crystal	system	method	maximum attractive force on the departing F atom [eV/Å]	F rise at F_max [Å]	θ_exit (from the surface normal, as the F comes clear) [°]	tangential kinetic energy of the fluorine atom as it breaks free of the surface [eV]	kinetic energy in the slab upon escape of the fluorine atom [eV]	maximum slab-atom displacement d_max as the F clears the surface [Å]
F/Si(100) at a coverage of 10.2 nm⁻² (substrate initially bare with p(2×2) buckled dimers)	recoil ejection of F from the surface, kick along the outward normal to the F atom, which has 1 F-Si bond to the surface and is outermost, 1.18 nm² cell at 0 K, one trajectory after a recoil of 6.874 eV	r²SCAN molecular dynamics	4.29	0.45	12	0.03	0.34	0.48